Simulation summary

compound  space group  functional  remark  result
SnAgHo  P63mc, No. 186  r2SCAN + spin-orbit coupling  The undoped crystal's own electrons and holes change the coefficient by 10 μV/K or more up to 10²⁰ per cm³ at 300 K, up to 10²⁰ at 600 K and up to 10²¹ at 900 K, and the second set's often at heavier doping and lower temperature too. Those values, of which some even have their sign reversed, hang on the overlap, and on giving electrons and holes the same relaxation time. r2SCAN can close a real gap. In the DFT code and without spin-orbit coupling, HSE06 gives these bands no gap  intrinsic carrier concentration at room temperature 4.2e+20 cm⁻³; intrinsic carrier concentration at 600 K 4.4e+20 cm⁻³; intrinsic carrier concentration at 900 K 5e+20 cm⁻³
Mo2SeS3  P-6m2, No. 187  r2SCAN + spin-orbit coupling  The undoped crystal's own electrons and holes change the coefficient by 10 μV/K or more up to 10¹⁹ per cm³ at 900 K, and the second set's often at heavier doping and lower temperature too. Those values hang on the gap, and on giving electrons and holes the same relaxation time. r2SCAN usually makes a gap too narrow  intrinsic carrier concentration at 600 K 3.9e+16 cm⁻³; intrinsic carrier concentration at 900 K 1.2e+18 cm⁻³
HgZn2Se3  Cc  r2SCAN + spin-orbit coupling  The undoped crystal's own electrons and holes change the coefficient by 10 μV/K or more up to 10¹⁸ per cm³ at 900 K, and the second set's often at heavier doping and lower temperature too. Those values hang on the gap, and on giving electrons and holes the same relaxation time. r2SCAN usually makes a gap too narrow. HSE06 gives these bands a gap of 1.32 eV  intrinsic carrier concentration at 600 K 4.9e+15 cm⁻³; intrinsic carrier concentration at 900 K 1.4e+17 cm⁻³
anti-Ruddlesden–Popper Ca4As2O  I4/mmm, No. 139  r2SCAN + spin-orbit coupling  -  intrinsic carrier concentration at 900 K 4.3e+15 cm⁻³
Rh(SO4)F  P-1  r2SCAN + spin-orbit coupling  The undoped crystal's own electrons and holes change the coefficient by 10 μV/K or more up to 10¹⁸ per cm³ at 900 K, and the second set's often at heavier doping and lower temperature too. Those values hang on the gap, and on giving electrons and holes the same relaxation time. r2SCAN usually makes a gap too narrow. HSE06 gives these bands a gap of 3.23 eV  intrinsic carrier concentration at 900 K 8e+16 cm⁻³
SnGeSi2  I-42d, No. 122  HSE06 + spin-orbit coupling  -  intrinsic carrier concentration at 600 K 2.8e+15 cm⁻³; intrinsic carrier concentration at 900 K 1.5e+17 cm⁻³
BeHg3Te4  I-42m, No. 121  r2SCAN + spin-orbit coupling  The undoped crystal's own electrons and holes change the coefficient by 10 μV/K or more up to 10¹⁹ per cm³ at 600 K and up to 10¹⁹ at 900 K, and the second set's often at heavier doping and lower temperature too. Those values, of which some even have their sign reversed, hang on the gap, and on giving electrons and holes the same relaxation time. r2SCAN usually makes a gap too narrow. HSE06 gives these bands a gap of 0.60 eV  intrinsic carrier concentration at room temperature 1.3e+16 cm⁻³; intrinsic carrier concentration at 600 K 4.3e+17 cm⁻³; intrinsic carrier concentration at 900 K 2e+18 cm⁻³
CuZrSiAs  P4/nmm, No. 129  HSE06 + spin-orbit coupling  -  intrinsic carrier concentration at room temperature 6.8e+20 cm⁻³; intrinsic carrier concentration at 600 K 7.2e+20 cm⁻³; intrinsic carrier concentration at 900 K 7.8e+20 cm⁻³
ZnIn2Se2S2  P1  r2SCAN + spin-orbit coupling  -  intrinsic carrier concentration at 900 K 1.1e+15 cm⁻³
Cu2Bi2O2TeS  P4mm, No. 99  HSE06 + spin-orbit coupling  -  intrinsic carrier concentration at room temperature 1.2e+17 cm⁻³; intrinsic carrier concentration at 600 K 5e+18 cm⁻³; intrinsic carrier concentration at 900 K 2.3e+19 cm⁻³
AgTlI2  I4/mcm, No. 140  r2SCAN + spin-orbit coupling  -  intrinsic carrier concentration at 900 K 1.2e+16 cm⁻³
Sc2Te3  Fddd, No. 70  r2SCAN + spin-orbit coupling  The undoped crystal's own electrons and holes change the coefficient by 10 μV/K or more up to 10¹⁹ per cm³ at 300 K, up to 10²⁰ at 600 K and up to 10²⁰ at 900 K, and the second set's often at heavier doping and lower temperature too. Those values, of which some even have their sign reversed, hang on the overlap, and on giving electrons and holes the same relaxation time. r2SCAN can close a real gap. HSE06 gives these bands a gap of 0.26 eV  intrinsic carrier concentration at room temperature 1.4e+19 cm⁻³; intrinsic carrier concentration at 600 K 3.6e+19 cm⁻³; intrinsic carrier concentration at 900 K 6.6e+19 cm⁻³